Relaxed structures from a DFT study of the reaction H2 → H* + H* (dissociative adsorption) on bare GaN(10-10)

They can include metastable forms and reference structures, such as a clean host or a free molecule. Learned potentials proposed many of the starting structures, and made any amorphous part.

A slab (Ga48H2N48), relaxed in r2SCAN+rVV10 with the first 48 atoms held:
98
Lattice="10.8451 0 0 -4.9375 9.0948 0 0 0 25" pbc="T T F"
N 8.517 0.959 6
N 0.464 2.475 6
N 3.256 3.991 6
N 6.048 5.507 6
N -2.005 7.022 6
N 0.787 8.538 6
Ga 1.319 0.9 6.248
Ga 4.111 2.416 6.248
Ga 6.903 3.932 6.249
Ga -1.15 5.448 6.248
Ga 1.642 6.963 6.248
Ga 4.434 8.479 6.248
Ga 6.825 0.746 6.797
Ga -1.228 2.262 6.797
Ga 1.564 3.777 6.797
Ga 4.356 5.293 6.797
Ga -3.697 6.809 6.797
Ga -0.904 8.325 6.797
N 3.105 0.939 6.881
N 5.897 2.455 6.882
N -2.155 3.97 6.882
N 0.637 5.486 6.881
N 3.429 7.002 6.881
N -4.624 8.518 6.881
N 7.118 0.207 8.729
N -0.935 1.723 8.729
N 1.857 3.238 8.729
N 4.649 4.754 8.729
N -3.404 6.27 8.729
N -0.612 7.786 8.729
Ga -0.011 0.02 8.779
Ga 2.781 1.536 8.779
Ga 5.574 3.052 8.779
Ga -2.48 4.567 8.779
Ga 0.313 6.083 8.779
Ga 3.105 7.599 8.779
N 1.699 0.199 9.649
Ga 8.215 1.515 9.622
N 4.491 1.715 9.649
Ga 0.163 3.03 9.622
N 7.283 3.232 9.65
Ga 2.955 4.546 9.622
N -0.77 4.747 9.649
Ga 5.747 6.062 9.622
N 2.023 6.262 9.649
Ga -2.306 7.577 9.622
N 4.815 7.778 9.649
Ga 0.486 9.093 9.622
Ga 1.398 0.756 11.509
N 8.517 0.957 11.48
Ga 4.189 2.272 11.509
N 0.466 2.472 11.48
Ga 6.981 3.788 11.509
N 3.258 3.988 11.48
Ga -1.073 5.305 11.508
N 6.049 5.504 11.48
Ga 1.72 6.821 11.507
N -2.003 7.021 11.48
Ga 4.512 8.337 11.508
N 0.789 8.536 11.479
Ga -1.246 2.294 12.346
Ga 1.548 3.809 12.347
Ga 4.339 5.325 12.347
Ga -3.714 6.842 12.346
Ga 6.805 0.778 12.351
N 3.092 0.965 12.401
N 5.883 2.481 12.402
N -2.169 3.996 12.401
N 0.624 5.511 12.399
N 3.415 7.026 12.4
Ga -0.92 8.359 12.351
N -4.639 8.543 12.401
N 7.129 0.182 14.24
N -0.921 1.698 14.243
N 1.873 3.216 14.245
N 4.659 4.729 14.245
N -3.391 6.244 14.243
N -0.598 7.763 14.239
Ga 2.805 1.506 14.335
Ga 5.585 3.016 14.335
Ga -2.464 4.537 14.333
Ga 0.325 6.054 14.325
Ga 3.122 7.572 14.325
Ga -4.931 9.085 14.333
Ga 5.349 0.135 14.907
Ga 8.135 1.659 14.869
Ga 0.084 3.176 14.872
Ga 2.873 4.696 14.874
Ga 5.667 6.207 14.872
Ga -2.384 7.723 14.869
N 1.7 0.202 15.129
N 4.491 1.716 15.142
N 7.281 3.233 15.129
N -0.77 4.751 15.131
N 2.018 6.272 15.137
N 4.812 7.781 15.131
H 1.123 7.892 16.772
H 0.792 8.495 17.093

A slab (Ga48H2N48), relaxed in r2SCAN+rVV10 with the first 48 atoms held:
98
Lattice="10.8451 0 0 -4.9375 9.0948 0 0 0 25" pbc="T T F"
N 8.517 0.959 6
N 0.464 2.475 6
N 3.256 3.991 6
N 6.048 5.507 6
N -2.005 7.022 6
N 0.787 8.538 6
Ga 1.319 0.9 6.248
Ga 4.111 2.416 6.248
Ga 6.903 3.932 6.249
Ga -1.15 5.448 6.248
Ga 1.642 6.963 6.248
Ga 4.434 8.479 6.248
Ga 6.825 0.746 6.797
Ga -1.228 2.262 6.797
Ga 1.564 3.777 6.797
Ga 4.356 5.293 6.797
Ga -3.697 6.809 6.797
Ga -0.904 8.325 6.797
N 3.105 0.939 6.881
N 5.897 2.455 6.882
N -2.155 3.97 6.882
N 0.637 5.486 6.881
N 3.429 7.002 6.881
N -4.624 8.518 6.881
N 7.118 0.207 8.729
N -0.935 1.723 8.729
N 1.857 3.238 8.729
N 4.649 4.754 8.729
N -3.404 6.27 8.729
N -0.612 7.786 8.729
Ga -0.011 0.02 8.779
Ga 2.781 1.536 8.779
Ga 5.574 3.052 8.779
Ga -2.48 4.567 8.779
Ga 0.313 6.083 8.779
Ga 3.105 7.599 8.779
N 1.699 0.199 9.649
Ga 8.215 1.515 9.622
N 4.491 1.715 9.649
Ga 0.163 3.03 9.622
N 7.283 3.232 9.65
Ga 2.955 4.546 9.622
N -0.77 4.747 9.649
Ga 5.747 6.062 9.622
N 2.023 6.262 9.649
Ga -2.306 7.577 9.622
N 4.815 7.778 9.649
Ga 0.486 9.093 9.622
Ga 1.398 0.756 11.509
N 8.517 0.957 11.48
Ga 4.189 2.272 11.509
N 0.466 2.472 11.48
Ga 6.98 3.788 11.51
N 3.258 3.988 11.48
Ga -1.073 5.305 11.508
N 6.049 5.504 11.48
Ga 1.719 6.821 11.507
N -2.003 7.021 11.48
Ga 4.512 8.337 11.508
N 0.789 8.536 11.479
Ga -1.246 2.294 12.346
Ga 1.547 3.809 12.347
Ga 4.339 5.325 12.347
Ga -3.714 6.842 12.346
Ga 6.805 0.778 12.351
N 3.091 0.965 12.402
N 5.883 2.481 12.402
N -2.169 3.997 12.401
N 0.624 5.511 12.4
N 3.415 7.027 12.4
Ga -0.92 8.359 12.351
N -4.639 8.543 12.401
N 7.129 0.183 14.24
N -0.921 1.698 14.242
N 1.872 3.216 14.245
N 4.659 4.729 14.245
N -3.391 6.245 14.242
N -0.598 7.763 14.24
Ga 2.804 1.507 14.335
Ga 5.585 3.017 14.335
Ga -2.464 4.537 14.333
Ga 0.325 6.054 14.325
Ga 3.122 7.573 14.325
Ga -4.932 9.086 14.333
Ga 5.349 0.135 14.907
Ga 8.135 1.66 14.869
Ga 0.084 3.176 14.872
Ga 2.873 4.696 14.874
Ga 5.667 6.207 14.872
Ga -2.384 7.724 14.869
N 1.699 0.203 15.129
N 4.491 1.717 15.142
N 7.281 3.233 15.129
N -0.77 4.751 15.131
N 2.017 6.272 15.136
N 4.812 7.781 15.131
H 1.141 7.883 16.768
H 0.816 8.486 17.096

A slab (Ga48H2N48), relaxed in r2SCAN+rVV10 with the first 48 atoms held:
98
Lattice="10.8451 0 0 -4.9375 9.0948 0 0 0 25" pbc="T T F"
N 8.517 0.959 6
N 0.464 2.475 6
N 3.256 3.991 6
N 6.048 5.507 6
N -2.005 7.022 6
N 0.787 8.538 6
Ga 1.319 0.9 6.248
Ga 4.111 2.416 6.248
Ga 6.903 3.932 6.249
Ga -1.15 5.448 6.248
Ga 1.642 6.964 6.248
Ga 4.434 8.479 6.248
Ga 6.825 0.746 6.797
Ga -1.228 2.262 6.797
Ga 1.564 3.777 6.797
Ga 4.356 5.293 6.797
Ga -3.697 6.809 6.797
Ga -0.904 8.325 6.797
N 3.105 0.939 6.881
N 5.898 2.455 6.882
N -2.156 3.97 6.882
N 0.637 5.486 6.881
N 3.429 7.002 6.882
N -4.624 8.518 6.882
N 7.118 0.207 8.729
N -0.935 1.723 8.729
N 1.857 3.238 8.729
N 4.649 4.754 8.729
N -3.404 6.27 8.729
N -0.612 7.786 8.729
Ga -0.011 0.02 8.779
Ga 2.781 1.536 8.779
Ga 5.574 3.052 8.779
Ga -2.48 4.567 8.779
Ga 0.313 6.083 8.779
Ga 3.105 7.599 8.779
N 1.699 0.199 9.649
Ga 8.215 1.515 9.622
N 4.491 1.715 9.649
Ga 0.162 3.03 9.622
N 7.283 3.232 9.65
Ga 2.955 4.546 9.622
N -0.77 4.747 9.649
Ga 5.746 6.062 9.622
N 2.023 6.262 9.649
Ga -2.306 7.578 9.622
N 4.815 7.778 9.649
Ga 0.486 9.093 9.622
Ga 1.396 0.758 11.506
N 8.519 0.958 11.48
Ga 4.188 2.274 11.507
N 0.465 2.472 11.479
Ga 6.982 3.789 11.509
N 3.256 3.988 11.48
Ga -1.072 5.303 11.508
N 6.05 5.504 11.48
Ga 1.72 6.819 11.509
N -2.003 7.019 11.48
Ga 4.511 8.337 11.508
N 0.789 8.535 11.48
Ga 6.808 0.779 12.346
Ga 4.338 5.326 12.346
Ga -3.714 6.841 12.346
Ga -0.922 8.356 12.347
N 3.091 0.963 12.399
Ga -1.244 2.296 12.351
N 5.883 2.48 12.401
Ga 1.544 3.809 12.351
N -2.17 3.997 12.402
N 0.622 5.512 12.401
N 3.415 7.028 12.401
N -4.637 8.543 12.399
N 7.131 0.181 14.242
N -0.921 1.7 14.241
N 1.868 3.214 14.24
N 4.664 4.73 14.243
N -3.388 6.247 14.245
N -0.601 7.76 14.245
Ga 2.799 1.509 14.325
Ga 5.59 3.022 14.333
Ga -2.457 4.538 14.336
Ga 0.325 6.048 14.335
Ga 3.12 7.568 14.333
Ga 5.91 9.086 14.325
Ga 5.343 0.144 14.872
Ga 8.137 1.66 14.87
Ga 0.089 3.167 14.907
Ga 2.875 4.691 14.869
Ga 5.668 6.208 14.872
Ga -2.388 7.727 14.874
N 1.695 0.208 15.137
N 4.488 1.717 15.131
N 7.282 3.234 15.13
N -0.77 4.749 15.141
N 2.021 6.264 15.13
N 4.814 7.782 15.13
H 0.805 1.843 16.765
H 0.477 2.445 17.091

A slab (Ga48H2N48), relaxed in r2SCAN+rVV10 with the first 48 atoms held:
98
Lattice="10.8451 0 0 -4.9375 9.0948 0 0 0 25" pbc="T T F"
N 8.517 0.959 6
N 0.464 2.475 6
N 3.256 3.991 6
N 6.048 5.507 6
N -2.005 7.022 6
N 0.787 8.538 6
Ga 1.319 0.9 6.248
Ga 4.111 2.416 6.248
Ga 6.903 3.932 6.249
Ga -1.15 5.448 6.248
Ga 1.642 6.964 6.248
Ga 4.434 8.479 6.248
Ga 6.825 0.746 6.797
Ga -1.228 2.262 6.797
Ga 1.564 3.777 6.797
Ga 4.356 5.293 6.797
Ga -3.697 6.809 6.797
Ga -0.904 8.325 6.797
N 3.105 0.939 6.881
N 5.898 2.455 6.882
N -2.156 3.97 6.882
N 0.637 5.486 6.881
N 3.429 7.002 6.882
N -4.624 8.518 6.882
N 7.118 0.207 8.729
N -0.935 1.723 8.729
N 1.857 3.238 8.729
N 4.649 4.754 8.729
N -3.404 6.27 8.729
N -0.612 7.786 8.729
Ga -0.011 0.02 8.779
Ga 2.781 1.536 8.779
Ga 5.574 3.052 8.779
Ga -2.48 4.567 8.779
Ga 0.313 6.083 8.779
Ga 3.105 7.599 8.779
N 1.699 0.199 9.649
Ga 8.215 1.515 9.622
N 4.491 1.715 9.649
Ga 0.162 3.03 9.622
N 7.283 3.232 9.65
Ga 2.955 4.546 9.622
N -0.77 4.747 9.649
Ga 5.746 6.062 9.622
N 2.023 6.262 9.649
Ga -2.306 7.578 9.622
N 4.815 7.778 9.649
Ga 0.486 9.093 9.622
Ga 1.398 0.753 11.505
N 8.506 0.959 11.483
Ga 4.186 2.278 11.493
N 0.466 2.469 11.48
Ga 6.983 3.785 11.506
N 3.255 3.992 11.48
Ga -1.079 5.311 11.508
N 6.051 5.502 11.48
Ga 1.718 6.824 11.507
N -1.999 7.031 11.482
Ga 4.51 8.345 11.508
N 0.789 8.535 11.47
Ga 9.595 2.291 12.347
Ga 1.538 3.818 12.339
Ga 4.337 5.337 12.34
Ga -3.708 6.844 12.347
Ga 6.794 0.751 12.384
N 3.105 0.966 12.396
N 5.875 2.469 12.396
N 8.672 3.995 12.403
N 0.617 5.515 12.395
N 3.416 7.034 12.396
Ga -0.893 8.353 12.383
N -4.636 8.546 12.403
N 7.098 0.193 14.243
N -0.92 1.698 14.244
N 1.875 3.207 14.239
N 4.666 4.72 14.239
N 7.453 6.246 14.244
N -0.59 7.794 14.243
Ga 2.77 1.482 14.264
Ga 5.626 3.03 14.264
Ga 8.38 4.537 14.339
Ga 0.311 6.076 14.329
Ga 3.111 7.597 14.329
Ga -4.93 9.086 14.339
Ga 2.867 4.707 14.836
Ga 8.13 1.639 14.868
Ga 0.081 3.18 14.867
Ga 5.664 6.212 14.867
Ga -2.366 7.719 14.866
N 1.708 0.202 15.133
N 4.5 1.699 15.101
N 7.278 3.224 15.133
N -0.77 4.752 15.126
N 2.019 6.269 15.099
N 4.81 7.783 15.125
Ga 0.504 9.06 15.277
H 4.344 1.985 16.067
H 0.699 8.709 16.772
